BiGeTe$_3$ (P-31m), at 300 kelvin
functional: r2SCAN+rVV10
median v$_g$ (heat carriers, highest-κ direction): 1.1 km/s
median relaxation time τ of the heat carriers in the direction of maximum thermal conductivity: 26 ps

Ta$_2$Te (P4/nmm)
functional: PBEsol with spin–orbit coupling
unscreened plasma frequency: 2.5 eV
Fermi velocity v$_F$ (rms): 0.25 ×10⁶ m/s
logarithmic average phonon frequency ω$_{log}$: 12 meV
ħω̄_2: 14 meV
product λ⟨ω²⟩ of electron-phonon coupling strength and mean-square phonon energy: 130 meV²
phonon energy at 50% of the integrated e-ph coupling strength λ: 12 meV

TiPN$_3$ (Amm2), at 300 kelvin
functional: DFT (r2SCAN)
median v$_g$ (heat carriers, highest-κ direction): 4.9 km/s
median relaxation time τ of the heat carriers in the direction of maximum thermal conductivity: 3.0 ps

Cu$_3$Ag$_4$F$_{10}$ (I4/mmm)
functional: DFT (r2SCAN)
remark: has imaginary modes
minimum phonon frequency (negative if imaginary): -320 cm^-1

Rb$_2$O$_2$ (Immm), holes
functional: r2SCAN with spin–orbit coupling
thermoelectric power at room temperature and a carrier density of 1e+18 cm⁻³: 629 μV/K
thermoelectric power at room temperature and a carrier density of 1e+19 cm⁻³: 431 μV/K
thermoelectric power at room temperature and a carrier density of 1e+20 cm⁻³: 239 μV/K
thermoelectric power at room temperature and a carrier density of 1e+21 cm⁻³: 85 μV/K

Bi$_2$Sr$_2$O$_2$Se$_3$ (C2/m)
functional: DFT (r2SCAN)
remark: without LO-TO splitting
highest optical phonon frequency at Γ: 555 cm^-1

ZrSiS (P4/nmm)
functional: DFT (r2SCAN)
electron-phonon interaction constant λ$_{el}$-ph: 0.11
proportion of the total e-ph coupling strength λ carried by the three lowest-lying branches: 15 %
superconducting transition temperature: 0.00 K
superconducting critical temperature T$_c$ (anisotropic calculation): 0.00 K
electronic specific heat coefficient γ including electron-phonon enhancement: 0.88 mJ/(K² mol of formula units)
D(E$_F$) including both spins: 0.11 per eV per atom

SrYO$_4$B (Pnma), at 300 kelvin
functional: DFT (r2SCAN)
intragranular κ$_{lat}$ along the a axis (grain size 100 nm): 2.2 W m-1 K-1
b-axis κ$_{ph}$ within one 100 nm crystallite: 3.8 W m-1 K-1
κ$_L$ ∥ c (within one 100 nm grain): 2.2 W m-1 K-1

Mg8Mn3O11 (R-3m), at 300 K
functional: r2SCAN+U
percentage ratio of third-order to harmonic forces under classical thermal sampling: 14
four-phonon share of heat-carrying phonon scattering in per cent: 10

Ti$_2$PdS$_6$ (P-1), at 300 kelvin
functional: r2SCAN+rVV10
lattice component of thermal conductivity (κ$_l$): 7.9 W m-1 K-1
κ$_{lat}$ without phonon-isotope scattering: 8.0 W m-1 K-1
lattice thermal conductivity at a grain size of 100 nm: 5.4 W m-1 K-1
lattice contribution to the thermal diffusivity: 4.2 mm²/s
volumetric heat capacity at constant volume: 1.88 MJ/(m³ K)
anharmonic phonon linewidth as a percentage of phonon frequency (weighted by heat capacity): 1.6

BaLiSb (P6$_3$/mmc)
functional: HSE06 with spin–orbit coupling
intrinsic Seebeck coefficient at 600 K with DOS scattering: 550 μV/K
intrinsic Seebeck coefficient at 900 K with DOS scattering: 374 μV/K

ZnNdPO (R-3m)
functional: DFT (r2SCAN)
frequency of the most intense Raman mode: 77 cm^-1
integrated intensity of the strongest Raman line as a percentage of the total: 25
differential Raman cross section per unit volume of the strongest line: 540 ×10⁻⁹ per cm per sr
summed Raman efficiency ΣS_i (all peaks): 2100 ×10⁻⁹ per cm per sr
orientationally averaged clamped-ion permittivity: 7.84